Formula  Case  Method  Remark  Result
amorphous ternary oxide containing indium and gallium in a mole ratio of 2 to 1  Ga atom (bonded to 5 O; 3.04 Å from the defect) at interstitial H (charge -1; as H on metal; nearest metals Ga at 1.7 Å, In at 1.9 Å, Ga at 3.0 Å, In at 3.2 Å and In at 3.4 Å)  DFT-r2SCAN  not checked against measurements; a learned potential made the glass; the structure isn't a minimum in HSE06; usually not the lowest form at this charge; without the cell's charged background, about 0.2 eV higher per unit of positive charge; with the core hole its sign may differ  Ga 1s binding energy shift without final-state effects, relative to the Ga average in the defect-free film -0.24 eV; defect-induced initial-state shift in the Ga 1s binding energy of the same atom -0.16 eV
Zn at the fcc Cu Σ13 (431)[-111] symmetric tilt boundary  1 solute atom per 0.98 nm²  DFT-PBEsol  only its sign in r2SCAN was checked against measurements  Rice-Wang change in work of separation per solute atom, solute left in its as-cleaved position (negative if embrittling) -0.05 eV
the reaction Al(CH3CH(CH2)CH3)Cl* → AlCl* + CH3CH(CH2)CH3* on Al/Cu-terminated η2-CuAl(001) (axes b < c < a)  -  RPBE//rev-vdW-DF2  the saddle has no imaginary mode on a rigid slab  activation energy (Ea) relative to the adsorbed reactant state 0.75 eV
hydroxylated monoclinic ZrO2(-111) surface (4.5 bridging OH/nm²)  O atom (bonded to C; one of 5 alike) of intact adsorbed W(CO)6, θ = 0.75 nm⁻²  PBEsol ΔSCF on r2SCAN+rVV10 geometries  its lab check passed, but had no case like this  EB(O 1s) (adsorbate-free surface E_vac = 0, calibrated to one experimental line) 538.97 eV; O 1s binding energy shift relative to the substrate peak 4.14 eV